Simulation summary

* tetragonal SmPt2B2C (I4/mmm): r2SCAN (remark: 4f moments left out) net magnetic moment μ 0.00 μB/atom